r²SCAN+SOC run on Nb2HfC3 in Immm, in the unit cell of Nb2TiC3 finished: N(E) within ~0.2 eV of EF = 0.276 states/eV per atom